Calculated properties

Pb2Eu2O7 [Fd-3m] | DFT-r2SCAN | DOS effective mass m<sub>d</sub>* of the conduction band: 3.4 m_e | effective DOS N<sub>c</sub> (T = 300 K): 1.5e+20 per cm³ | gap to the next-higher conduction band in the same spin channel: 0.07 eV | separation between the spin-up and spin-down conduction band minima: 1.00 eV | m<sub>h</sub>: 10 m_e | hole DOS mass m<sub>dh</sub>: 9.4 m_e
Cs<sub>2</sub>HgB<sub>9</sub>Se<sub>9</sub> [P-1, triclinic] | DFT-r2SCAN | energy above the convex hull: 0.0 meV/atom | E<sub>coh</sub>: 4.36 eV per atom | ρ: 3.89 g/cm3 | DFT+SOC formation energy: -0.537 eV per atom
TiCu<sub>6</sub>Zn [C2/m, monoclinic] | DFT-r2SCAN | unscreened Drude plasma frequency ħω_p: 3.99 eV | minimum principal-axis bare plasma energy ħω_p,min: 2.87 eV | energy of the lowest plasmon mode: 12.29 eV | solar energy absorption of an opaque layer: 38 % | visible light transmittance of a 10 nm film: 14 % | width of the hyperbolic region: 0.00 eV
Sr4Ru2O9 [P321] | DFT-HSE06 | calculated E<sub>gap</sub>: 2.74 eV
LaSc2NiRh2Sn3 [Amm2] | DFT-r2SCAN | per-atom electron population of the occupied Sn(5p) states: 2.9 | barycentre of the filled part of the Sn 5p band referenced to the Fermi energy: -2.99 eV
C<sub>6</sub>H<sub>18</sub>CoHgN<sub>4</sub>S<sub>5</sub>Sb<sub>2</sub> [P-1, triclinic] | r2SCAN+rVV10 | formation enthalpy: -0.22 eV per atom
V<sub>3</sub>Ru<sub>3</sub>Si<sub>2</sub> [R3m, rhombohedral] | DFT-r2SCAN | ε<sub>1</sub> at 633 nm: 22 | imaginary part of the relative permittivity at 633 nm: 29
scandium(III) telluride (Sc<sub>2</sub>Te<sub>3</sub>) [P2<sub>1</sub>/m, monoclinic] | r2SCAN+rVV10 | m<sub>h</sub>* (∥ b): 0.28 m_e | hole mass 15° off [101]: 0.38 m_e | hole mass 6° off [10−1]: 0.53 m_e